DFT results

According to PBE0-D3(BJ) on r2SCAN+rVV10 geometries, the reaction La-O + H2 → La-H + H-O of one molecule with one La-O bond in La₂O₃ in the amorphous state (for one 2.86 Å bond chosen as representative, with 8 O around the La under attack and 4 La around the leaving O, at 92°, 93° and 159° to the bond) (remark: a learned potential made the glass) has a theoretical supercell bandgap at the Γ point prior to insertion of the molecule of 5.41 eV.
At the PBE0-D3(BJ) on r2SCAN+rVV10 geometries level, the reaction Si-O + H2 → Si-H + H-O of one molecule with one Si-O bond in Hf₂Si₂O₅N₂ in the amorphous state (a single typical 1.63 Å bond between the attacked Si (bound to 1 O, 3 N) and the leaving O (bound to 2 Si, bond angle 132°)) (remark: a learned potential made the glass; the attacked bond doesn't fully break) shows a theoretical supercell band gap at Γ in the product state of 4.56 eV.
At the PBE0-D3(BJ) on r2SCAN+rVV10 geometries level, the reaction Ti-O + H2 → Ti-H + H-O of one molecule with one Ti-O bond in amorphous SrTiO3 (at one 1.8 Å bond picked as typical, with the attacked Ti bonded to 4 O, and the leaving O to 1 Ti and 4 Sr at angles of 83°, 86°, 106° and 120° to the bond) (remark: a learned potential made the glass) shows a theoretical supercell bandgap at the Γ point prior to insertion of the molecule of 5.50 eV and a theoretical zone-center band gap of the supercell with the intact molecule next to the reaction site of 5.49 eV.